Computed values

At the GGA-PBEsol level, MnNiO2 (Cmmm, #65) (at 12 GPa) shows a longest Ni bond length in the first coordination shell of 2.117 angstrom and a ΔV/V0 of -5.836 %.
According to r²SCAN, MnP-type NiSi (+2% axial strain in the [100] direction) has a longest Ni bond length in the first coordination shell of 2.709 angstrom and a mean lateral strain ε_lat of -0.630 %.
At the r²SCAN level, Ni3S (Cmcm, #63) ((001) biaxial strain, ε = +4.5%) shows a longest Ni bond length in the first coordination shell of 2.256 angstrom and a perpendicular strain ε⊥ along the (001) normal of -8.462 %.
According to r²SCAN, Nb5Ni (Cmmm) (-1% biaxial strain in the (001) plane) has a longest Ni bond length in the first coordination shell of 3.338 angstrom and a perpendicular strain ε⊥ along the (001) normal of 1.040 %.
At the r²SCAN level, B33 NiTi (Cmcm, #63) shows a longest Ni bond length in the first coordination shell of 2.898 angstrom.
At the HSE level, NiPtAg2O4 (P2/m, #10) (+1.5% axial strain in the [010] direction) shows a longest Ni bond length in the first coordination shell of 1.903 angstrom and a mean lateral strain ε_lat of -0.339 %.